Simulation summary

| Formula | Symmetry | lab value | Method | Remark | Result |
|---|---|---|---|---|---|
| CoRu intermetallic | P4/nmm | - | PET-OMat-S (machine-learned potential) | - | elastic modulus C$_{44}$ 182.7 GPa; Poisson's ratio ν$_H$ in the Hill approximation 0.237; polycrystalline longitudinal elastic wave velocity v$_l$ 5.911 km s⁻¹; transverse acoustic velocity v$_T$ in polycrystalline form 3.470 km s⁻¹; elastic Debye temperature θ$_D$ 495.0 K |
| TiCuNi2 | R3m | - | PET-OMat-S (machine-learned potential) | - | elastic modulus C$_{44}$ 39.93 GPa; Poisson's ratio ν$_H$ in the Hill approximation 0.377; polycrystalline longitudinal elastic wave velocity v$_l$ 5.143 km s⁻¹; transverse acoustic velocity v$_T$ in polycrystalline form 2.285 km s⁻¹; elastic Debye temperature θ$_D$ 332.1 K |
| InGa$_6$As$_7$ (indium gallium arsenide) | R3m | - | PET-MAD-S 1.6+D3(BJ) (machine-learned potential) | - | elastic modulus C$_{44}$ 33.49 GPa |
| NbSiC$_2$ | P6$_3$mc | - | SevenNet-0 (machine-learned potential) | doubtful: it relaxed to a cell whose proportions differ from the given one's by over 8% | elastic modulus C$_{44}$ 65.35 GPa |
| Zr$_3$Ge$_3$N$_8$ | R$\bar{3}$m | - | PET-OMAD-S (machine-learned potential) | - | elastic modulus C$_{44}$ 90.39 GPa; Poisson's ratio ν$_H$ in the Hill approximation 0.273; polycrystalline longitudinal elastic wave velocity v$_l$ 7.677 km s⁻¹; transverse acoustic velocity v$_T$ in polycrystalline form 4.290 km s⁻¹; elastic Debye temperature θ$_D$ 624.2 K |
| Cu3In5Al | P3m1 | - | MACE-MPA-0 (machine-learned potential) | - | elastic modulus C$_{44}$ 21.32 GPa |
| Pb | Fm-3m | C44 14.4 GPa (fcc, single crystal, 298 K) | DFT-LDA | - | elastic modulus C$_{44}$ 16.28 GPa |
| Na$_6$SiTe | P$\bar{6}$m2 | - | PET-OMat-S (machine-learned potential) | - | elastic modulus C$_{44}$ 6.12 GPa |